Calculated properties

When Zr$_2$TiCo$_6$Sn$_3$ [Immm, No. 71] is calculated with LDA, the density of states within about 0.4 eV of the Fermi level is 0.794 states/eV per atom, the spin polarisation near the Fermi level is -17.28 % and the largest spin moment on one atom is 0.793 μB.